| Compound | System | Theory | Remark | Harmonic Gibbs free energy of adsorption at 10 Pa and 200 °C [eV] | Harmonic Gibbs free energy of adsorption at 10 Pa and 300 °C [eV] | Harmonic Gibbs free energy of adsorption at 10 Pa and 400 °C [eV] |
|---|---|---|---|---|---|---|
| Ir(111) with adsorbed BH2Cl | - | RPBE//rev-vdW-DF2 | the same calculation in rev-vdW-DF2 missed its lab check on binding energies | 0.00 | 0.25 | 0.51 |
| CH2CHNH2 on Al/Ni-terminated NiAl(110) | - | rev-vdW-DF2 | this method missed its lab check on binding energies | 0.50 | 0.77 | 1.04 |
| Mo(321) with adsorbed BH2I | - | RPBE//rev-vdW-DF2 | the same calculation in rev-vdW-DF2 missed its lab check on binding energies | -1.09 | -0.84 | -0.58 |
| SiBr2 adsorbed on Si-terminated ZrSi2(021) (axes c < a < b) | - | rev-vdW-DF2 | this method missed its lab check on binding energies; some starts fell apart, so it may be short-lived | -1.05 | -0.79 | -0.53 |
| CH3CHCH2 adsorbed on Mo/Si-terminated tetragonal MoSi2(110) | - | rev-vdW-DF2 | this method missed its lab check on binding energies | 0.11 | 0.39 | 0.68 |
| Cl atom adsorbed on the Si-terminated TaSi2(10-12) surface | - | rev-vdW-DF2 | this method missed its lab check on binding energies | -2.61 | -2.40 | -2.19 |
| C2H2 adsorbed on W(110) | - | optB88-vdW//rev-vdW-DF2 | the same calculation in rev-vdW-DF2 missed its lab check on binding energies | -3.06 | -2.80 | -2.54 |
| Al(C2H5)Cl2/RuAl(100) (Al-terminated) | - | rev-vdW-DF2 | this method missed its lab check on binding energies | -0.87 | -0.59 | -0.31 |
| adsorbed Al(N(CH3)2)2F on the Al-terminated (110) surface of γ-TiAl | - | rev-vdW-DF2 | this method missed its lab check on binding energies | -1.33 | -1.01 | -0.70 |
| CH3NH2 adsorbed on Si-terminated TiSi(210) (axes b < c < a) | - | RPBE//rev-vdW-DF2 | the same calculation in rev-vdW-DF2 missed its lab check on binding energies | 0.46 | 0.70 | 0.94 |
| PhEt adsorbed on Ru(10-11) | PhEt: ethylbenzene | r2SCAN+rVV10//rev-vdW-DF2 | the same calculation in rev-vdW-DF2 missed its lab check on binding energies | -1.90 | -1.60 | -1.30 |
| TaF4/Al3Ta(110) (Al-terminated) | - | optB88-vdW//rev-vdW-DF2 | the same calculation in rev-vdW-DF2 missed its lab check on binding energies | -1.73 | -1.45 | -1.17 |
| Al(CH3)Cl2 on Al/Rh-terminated RhAl(110) | - | RPBE//rev-vdW-DF2 | the same calculation in rev-vdW-DF2 missed its lab check on binding energies; some starts fell apart, so it may be short-lived | 0.52 | 0.78 | 1.03 |
| AlH3 adspecies on the Al termination of CuAl2(001) (theta phase) | - | optB88-vdW//rev-vdW-DF2 | the same calculation in rev-vdW-DF2 missed its lab check on binding energies | -0.65 | -0.39 | -0.13 |
| Cu(111) with adsorbed SiI2 | - | rev-vdW-DF2 | this method missed its lab check on binding energies; some starts fell apart, so it may be short-lived | -0.94 | -0.67 | -0.41 |
| SiClF3/CoSi2(111) (Si-terminated) | - | r2SCAN+rVV10//rev-vdW-DF2 | the same calculation in rev-vdW-DF2 missed its lab check on binding energies | 0.87 | 1.09 | 1.32 |